Simulation summary

Na2CuAuBr6 in P1
functional: r2SCAN
ρ: 4.59 g/cc
energy above the lowest-energy combination of other phases: 41 meV atom⁻¹
E_coh per atom: 2.62 eV/atom

CrSeCl in I4_1md
functional: PBE
ρ: 4.13 g/cc
E_coh per atom: 3.54 eV/atom

RbCuMgS2 in I-4m2
functional: r2SCAN
ρ: 3.55 g/cc
energy above the lowest-energy combination of other phases: 4 meV atom⁻¹
E_coh per atom: 3.65 eV/atom

K2MgZrS4 in P2/m
functional: r²SCAN+rVV10
ρ: 2.93 g/cc
energy above the lowest-energy combination of other phases: 1 meV atom⁻¹
E_coh per atom: 4.47 eV/atom

Cu2HfTe3 in C2/m
functional: r2SCAN
ρ: 7.45 g/cc
energy above the lowest-energy combination of other phases: 84 meV atom⁻¹
E_coh per atom: 3.97 eV/atom
density of states at the Fermi energy: 0.04 per eV per atom

K2B2S3O13 in P1
functional: r2SCAN
ρ: 2.30 g/cc
energy above the lowest-energy combination of other phases: 28 meV atom⁻¹
E_coh per atom: 4.87 eV/atom

Ba4CoTi3O11 in Cmm2
functional: r2SCAN
ρ: 5.99 g/cc
energy above the lowest-energy combination of other phases: 31 meV atom⁻¹
E_coh per atom: 6.16 eV/atom

WB (tungsten monoboride) in P2_13
functional: PBE
ρ: 14.15 g/cc
energy above the lowest-energy combination of other phases: 523 meV atom⁻¹
E_coh per atom: 7.17 eV/atom
density of states at the Fermi energy: 0.52 per eV per atom
measured: WB (tetragonal, I41/amd): density 16 g/cm³ (X-ray density), cohesive energy 7.73 eV per atom (atomization energy from thermochemical data at 298 K)

CoMnS2 in P-3m1
functional: r2SCAN
ρ: 4.68 g/cc
E_coh per atom: 4.18 eV/atom

ZrCrB4 in P6/mmm
functional: r2SCAN
ρ: 5.71 g/cc
energy above the lowest-energy combination of other phases: 53 meV atom⁻¹
E_coh per atom: 6.32 eV/atom
density of states at the Fermi energy: 0.21 per eV per atom

Co3SCl4 in I2_12_12_1
functional: r²SCAN+U
ρ: 2.54 g/cc

Li10Zn2O7 in P-1
functional: r2SCAN
ρ: 3.03 g/cc
energy above the lowest-energy combination of other phases: 35 meV atom⁻¹
E_coh per atom: 3.93 eV/atom

KNiCrF6 in P4_2/mmc
functional: PBE
ρ: 3.50 g/cc
E_coh per atom: 4.23 eV/atom

AgFeSe2 in Pna2_1
functional: r²SCAN+rVV10
ρ: 5.64 g/cc
E_coh per atom: 3.65 eV/atom

CoScO3 in Pnma
functional: r²SCAN+U
ρ: 5.45 g/cc
energy above the lowest-energy combination of other phases: 46 meV atom⁻¹

EuYbAs in R3m
functional: r2SCAN
ρ: 6.55 g/cc
energy above the lowest-energy combination of other phases: 167 meV atom⁻¹
E_coh per atom: 3.37 eV/atom
density of states at the Fermi energy: 1.43 per eV per atom

KAgV2O6 in C2/c
functional: r²SCAN+U
ρ: 3.80 g/cc
energy above the lowest-energy combination of other phases: -8 meV atom⁻¹

Na2AgCu3O6 in C2/m
functional: r²SCAN+rVV10
ρ: 5.40 g/cc
energy above the lowest-energy combination of other phases: 12 meV atom⁻¹
E_coh per atom: 3.87 eV/atom

TlAgS in Pnma
functional: r²SCAN+rVV10
ρ: 8.58 g/cc
energy above the lowest-energy combination of other phases: 3 meV atom⁻¹
E_coh per atom: 3.14 eV/atom

BaNiO2 in P3_121
functional: r²SCAN+U
ρ: 5.69 g/cc

KTaF6 (potassium hexafluorotantalate) in P6_3/mmc
functional: r2SCAN
ρ: 2.96 g/cc
E_coh per atom: 5.26 eV/atom

K2VBr4 in Pbam
functional: PBE
ρ: 3.28 g/cc
energy above the lowest-energy combination of other phases: 46 meV atom⁻¹
E_coh per atom: 3.14 eV/atom

Gd2Ni17 in R-3m
functional: r2SCAN
ρ: 9.31 g/cc
energy above the lowest-energy combination of other phases: 18 meV atom⁻¹
E_coh per atom: 4.74 eV/atom
density of states at the Fermi energy: 1.05 per eV per atom
measured: Gd2Ni17 (P63/mmc): density 8.796 g/cm³ (from lattice constants)

Ba2CoSbO6 in P63mc
functional: r²SCAN+U
ρ: 6.68 g/cc

Sr2LuTaO6 in R-3
functional: r²SCAN+rVV10
ρ: 7.57 g/cc
energy above the lowest-energy combination of other phases: 8 meV atom⁻¹
E_coh per atom: 6.89 eV/atom

YZnInTe3 in Cmcm
functional: r²SCAN+rVV10
ρ: 5.85 g/cc
energy above the lowest-energy combination of other phases: 37 meV atom⁻¹
E_coh per atom: 3.61 eV/atom

PbCuO2 in Imma
functional: r2SCAN
ρ: 8.87 g/cc
energy above the lowest-energy combination of other phases: 32 meV atom⁻¹
E_coh per atom: 4.07 eV/atom

LiVCl2F4 in I4/mmm
functional: r²SCAN+rVV10
ρ: 2.52 g/cc
energy above the lowest-energy combination of other phases: 56 meV atom⁻¹
E_coh per atom: 4.10 eV/atom

Ca2ThO4 in Cmcm
functional: r²SCAN+rVV10
ρ: 6.16 g/cc
energy above the lowest-energy combination of other phases: 162 meV atom⁻¹
E_coh per atom: 6.70 eV/atom

NbVAs in P4/nmm
functional: r2SCAN
ρ: 7.94 g/cc
E_coh per atom: 5.28 eV/atom
density of states at the Fermi energy: 0.613 per eV per atom

CsCrBr3 (cesium chromium tribromide) in C2/m
functional: r²SCAN+rVV10
ρ: 4.52 g/cc
energy above the lowest-energy combination of other phases: -10 meV atom⁻¹
E_coh per atom: 3.26 eV/atom

Mn8Co3Ni5 in Pm-3m
functional: r2SCAN
ρ: 7.81 g/cc
energy above the lowest-energy combination of other phases: -48 meV atom⁻¹
E_coh per atom: 4.24 eV/atom
density of states at the Fermi energy: 0.13 per eV per atom